Calculations on Sc<sub>2</sub>Mn<sub>5</sub>B<sub>4</sub> (space group Fmmm) with r²SCAN yield an imaginary part of the interband dielectric function at 0.5 eV of 38, an imaginary part of the interband dielectric function at 0.75 eV of 36, an imaginary part of the interband dielectric function at 1 eV of 33, an imaginary part of the interband dielectric function at 1.25 eV of 27, an imaginary part of the interband dielectric function at 1.5 eV of 27 and an imaginary part of the interband dielectric function at 2 eV of 20.